First-principles data

At the PBEsol level, TaCo<sub>2</sub>Ni (space group P4/mmm) shows a density of states within about 0.2 eV of the Fermi level of 0.632 states/eV per atom, a mean Fermi velocity of 2.394 10⁵ m/s, a spin polarisation near the Fermi level of -51.93 %, a shear modulus (Hill average) of 139.4 GPa, a Young's modulus (Hill average) of 355.0 GPa and an elastic constant C11 of 402.5 GPa. According to AM05, Ta<sub>2</sub>Co<sub>2</sub>Ir<sub>3</sub>Rh (space group Fmmm) has a density of states within about 0.2 eV of the Fermi level of 0.596 states/eV per atom. According to LDA, Ti<sub>2</sub>Mo<sub>2</sub>C<sub>3</sub> (space group C2/m) ((001) plane strained biaxially by +1.5%) has a density of states within about 0.2 eV of the Fermi level of 0.407 states/eV per atom. At the r2SCAN level, Sn2Pb3Si3 (space group Cmm2) (+1% biaxial strain in the (001) plane, other dimensions held) shows a density of states within about 0.2 eV of the Fermi level of 0.119 states/eV per atom, an energy relative to the unstrained cell of 1.948 meV/atom and a mean in-plane stress, positive in tension of 0.988 GPa. According to r²SCAN+rVV10, RhCoAl<sub>2</sub> (space group Fm-3m) has a density of states within about 0.2 eV of the Fermi level of 0.332 states/eV per atom and a mean Fermi velocity of 4.061 10⁵ m/s. At the r2SCAN level, ScCo<sub>3</sub>B<sub>2</sub> (space group P6/mmm) shows a density of states within about 0.2 eV of the Fermi level of 0.502 states/eV per atom. At the PBEsol level, molybdenum disilicide (space group P4/mmm) (at the lattice parameters of FeSi<sub>2</sub>) shows a density of states within about 0.2 eV of the Fermi level of 0.648 states/eV per atom and a mean Fermi velocity of 3.890 10⁵ m/s. At the WC level, YCo<sub>2</sub>Ag (space group P4/mmm) (at the lattice parameters of ScCo<sub>2</sub>Ag) shows a density of states within about 0.2 eV of the Fermi level of 0.983 states/eV per atom, a mean Fermi velocity of 2.515 10⁵ m/s, a spin polarisation near the Fermi level of -82.51 % and a largest spin moment on one atom of 0.898 μB.